Computed values

compound; symmetry; case; method; remark; result
indium gallium aluminum telluride In2GaAlTe4; I-42m, No. 121; neutral Te antisite on the Ga site (Te(Ga)), 32-site supercell; HSE06 hybrid DFT; -; theoretical HOMO-LUMO energy gap ΔE_HL 0.000 eV
lutetium(III) telluride (Lu2Te3); Fddd, No. 70; (0 0 1) surface plane, 6.3 Å thick; HISS+SOC; -; electron affinity χ 3.33 eV
Ga5Al3P2As6; Pm; neutral Al vacancy (site 1 of 3), 32-atom cell, from the pure elements; PET-OMat-S (machine-learned potential); -; defect formation energy 3.62 eV
TiTaAl4; I-4m2; neutral N interstitial, 24-atom cell, from the pure elements; DFT-LDA; doubtful: it includes the strain energy of another functional's geometry; defect formation energy -1.58 eV
titanium orthosilicate (TiSiO4); I41md, No. 109; -; DD-RSH-CAM; -; theoretical E_g 4.43 eV
double perovskite Ba2YSbO6; Fm-3m; Bi substituting for Sb, 1 in 4; r2SCAN+rVV10; -; substitution energy E_sub 2.98 eV
As2O3; P21; sheet, 2 layers; HSE06+D3; -; electron affinity χ 1.80 eV
yttrium indium tin carbide Y4InSnC2; P-6m2, No. 187; Si incorporated on the In sublattice (Si(In)), 1 out of 4; r2SCAN meta-GGA; -; DOS within ~0.4 eV of E_F 0.364 states/eV per atom